SOGGA gives barium tin oxide (Ba4Sn3O10) (I4/mmm, tetragonal) (remark: doubtful) a harmonic mean of the directional hole effective masses of 1.363 m_e.